DFT results

Calculations on NiGeSi2P4 (I-42m) with DFT-r2SCAN yield a modulus of rigidity of 65 GPa and an E-modulus of 163 GPa. With DFT-r2SCAN, we obtain for Li2PO2N (Cmc21) a crystal density of 2.65 g/cm³ and a cohesive energy per atom of 4.89 eV atom⁻¹. Calculations on Fr2AgVSe4 (Fddd) with DFT-HSE06 yield a calculated Eg of 2.0 eV. Calculations on a (321) slab of CsCl-type LaZn with DFT-r2SCAN yield an E_vac − EF of 2.9 eV. With DFT-r2SCAN, we obtain for TiV2N3 (Immm) a net spin moment of 0.0 μB per atom. Calculations on InBO3 (P6_322) with DFT-HSE06 yield a ΔEf of -2.1 eV atom⁻¹. Calculations on Cs2MgS3 (P2_1/c) with DFT-HSE06 yield a calculated minimum direct band gap of 3.47 eV. Calculations on Ba7CuAl17Se32 (P1) with DFT-r2SCAN yield a ΔEf of -1.4 eV atom⁻¹. With DFT-r2SCAN, we obtain for LiGaWTeO8 (P2) an atomic volume of 11 Å³ per atom. With r2SCAN+D4, we obtain for Sc3Bi2I2 (R-3m) an interlayer slip barrier per unit area of 0.92 meV Å⁻² and an interlayer slip barrier (harder-to-shear interface if there are two) of 0.92 meV Å⁻². With DFT-r2SCAN, we obtain for a (221) slab of MgWOsZn (F-43m) a γ_surf of 2.1 J/m^2. Calculations on PbSb2O6-type SrSb2O6 (P-31m) with DFT-HSE06 yield an electron complexity factor (HSE06) of 1, a minimum eigenvalue of the electron effective mass tensor at the HSE06 level of 0.37 mₑ, a largest principal electron effective mass (HSE06) of 0.56 mₑ, an assured electron Fermi-surface complexity factor Nv*K* at the HSE06 level of 1, an assured DOS mass md* for electrons from HSE06 of 0.42 mₑ and a smallest HSE06 direct gap between the first and second conduction bands near the band edge (up to 5 eV) of 3.06 eV.